Task: estimate the DFT-HSE06 result for vacant O site near the boundary between non-crystalline Al2O3 and non-crystalline SiO2 (within non-crystalline SiO2, 0.5 Å from interface no. 1) (remark: one site in one model; the defect moves or rebonds away from this site; this method missed its lab check).
Answer: (0/-2) charge transition level above the VBM of amorphous Al2O3 5.30 eV

Q: What does optB88-vdW//rev-vdW-DF2 give for the elementary step CHCHCHCHCH* → CHCHCCHCH* + H* at the Co/Si-terminated (110) surface of CoSi2 (remark: the same calculation in rev-vdW-DF2 missed its lab check)?
A: The E_a from the adsorbed reactant is 0.61 eV.

Q: What does ωB97M-V/SMD//B3LYP-D4 give for the third transition state in the aqueous cleavage of the Si-H bond of Si(SiH3)2(OH)-H (a cluster model of silicon) by OH⁻ with N(CH3)4⁺ (3 further explicit waters, etchant at 1 mol/L, its parts already together, associative path; at this point: H transfer)?
A: The intrinsic atomic orbital partial charge on the central silicon atom is 1.07 e and the leaving H atom charge (IAO) is -0.46 e.

Q: What does r2SCAN+rVV10 give for an initially clean hexagonal La2O3(0001) slab in which 5.8 O nm⁻² have each been replaced by 2 Br (1.20 nm² surface cell) (remark: a rebuilt layer, which a real surface needn't reach)?
A: The broken back-bond count per simulation cell is 15.

Q: What does PBEsol at r2SCAN's lattice give for a carbon-for-arsenic substitution neighboring a sulfur-for-arsenic substitution (CAs–SAs) in cubic gallium arsenide (charge 0, Cs symmetry, local vibrational mode: the 2nd highest of 3)?
A: The harmonic frequency calculated in the 64-atom host supercell with one k-point is 567 cm⁻¹.

Q: What does DFT-r2SCAN give for a single interstitial Rh atom in a-ZrO2 (E_F = E_g/2 above the VBM) (remark: not checked against measurements; a learned potential made the glass)?
A: The most stable charge state is 1 e.

Q: What does binary-encounter-Bethe (BEB) theory on G0W0 levels//ωB97X-D3(BJ) give for gaseous NbOBr (name: bromooxoniobium) (remark: not checked against measurements)?
A: The peak electron-impact total ionization cross section (TICS) is 11.6 Å² and the electron impact energy at maximum σ_ion is 66 eV.

Q: What does RPBE on PBEsol geometries give for substitutional W on the Al site at the 1/2⟨110⟩ 60° dislocation in aluminum (Fm-3m) (1/2⟨110⟩(111) slip system, dislocation line along ⟨110⟩, one defect every 8.5 Å along the dislocation) (remark: the same calculation in r2SCAN missed its lab check; only the best place tried, as it's hardly bound or is repelled)?
A: The dislocation binding energy E_b (E_b > 0 means attraction) is 0.00 eV.

Task: estimate the harmonic transition-state theory on rev-vdW-DF2 result for the reaction Mo(C6H6)2* → Mo(C6H6)* + C6H6* on Mo(110) precovered with 11.4 H per nm² (1.75 nm² cell) (remark: this method missed its lab check on clean surfaces' barriers; any barrier to entering the layer is left out; DFT didn't follow the whole path; may be too fast, as any rise to the separated fragments isn't counted).
Answer: log10 of the reactive sticking probability at 300 °C, assuming no blocking by the layer -0.1

Task: estimate the r2SCAN on HSE06 geometries result for a nickel-for-zirconium substitution (NiZr) in baddeleyite (zirconia) (charge 0, spin 1, about C1 symmetry, nucleus: Zr with 7 O at 2.05 to 2.28 Å, 3.87 Å from the atom with the most spin) (remark: hardly checked against measurements for such a metal; a lower, rearranged state exists; the isotropic part is numerically unsure by about 3 MHz; the isotropic part lacks core polarization; in a test radical the isotropic part was over 25% off the all-electron value).
Answer: isotropic hyperfine parameter a for zirconium-91 4.93 MHz

Q: What does r2SCAN ΔSCF on r2SCAN+rVV10 geometries give for an N atom (bonded to 2 C and Hf) of intact adsorbed HfCp(NMe2)3 on bare Si(100), with buckled dimers (p(2×2)) (coverage 0.85 per nm²) (remark: not checked against measurements; partly dissociated, with a bond stretched by over 18%)?
A: The nitrogen 1s core-electron binding-energy shift relative to N bonded to 2 C and Hf in gaseous HfCp(NMe2)3, averaged over 3 such atoms is 0.45 eV, the initial-state contribution to the N 1s core-level binding-energy shift relative to N bonded to 2 C and Hf in gaseous HfCp(NMe2)3, averaged over 3 such atoms is 2.09 eV and the final-state effect in the N 1s core-level binding energy shift with respect to N coordinated to 2 C and Hf in gas-phase (C5H5)Hf(NMe2)3, averaged over 3 such atoms is -1.64 eV.

Task: estimate the DFT-r2SCAN result for interstitial I in Ni3Si (Pm-3m) (another low site, I takes a site of Si and pushes that atom out, I next to 11 Ni, one Si atom moved from its own site to a site of Ni, host Ni displaced off the lattice sites, 0.20 Å from the nearest ideal Si site) (remark: not checked against measurements; the lowest interstitial has a host atom off its site, which may take a high barrier to reach; the whole cell distorts with the interstitial, so it may depend much on the cell's size; the small cell strains the interstitial, raising its energy).
Answer: energy difference from r2SCAN's most stable I site with 12 Ni neighbors and off-lattice host Ni/Si, excluding ZPE 0.07 eV